DFT results

With DFT-HSE06, we obtain for Bi on the Ga site in beta-Ga2O3 (C2/m, monoclinic) (charge +1, spin 1/2, on the Ga site with 6 O at a mean 2.00 Å, about Cs symmetry, nucleus: Ga with 4 O at 1.81 to 1.85 Å, 3.44 Å from the atom with the most spin, mean of 2 alike) (remark: the isotropic part lacks core polarization) an A_iso(⁶⁹Ga) of 13.8 MHz and a dipolar hyperfine coupling T(⁶⁹Ga) (A∥ = A_iso + 2T) of 2.02 MHz.
Calculations on a complex of Mn on the Ga site and Zn on the Ga site in α-GaN (charge +1, spin 1, about Cs symmetry, nucleus: Ga with 4 N at 1.92 to 2.02 Å, 3.19 Å from the atom with the most spin, mean of 2 alike) with PBEsol on HSE06 geometries (remark: the isotropic part lacks core polarization) yield an A_iso(⁶⁹Ga) of 26.5 MHz and a dipolar hyperfine coupling T(⁶⁹Ga) (A∥ = A_iso + 2T) of 2.79 MHz.